Simulation summary

B1 Bi15 O24 (P1) / r2SCANh / magnetization M 0.0 Bohr magnetons per atom